DFT results

We ran PBEsol on Si: the Si(001) surface with 1 C, 2 Ge and 1 H added, structure 880b75 and found that its energy relative to the initial configuration is -1.92 eV.

We ran PBEsol on HfO2: polar orthorhombic HfO2 with 3 Si and 1 H added, and 3 Hf removed, in charge state −1, structure 0cb803 and found that its energy relative to the initial configuration is -1.68 eV.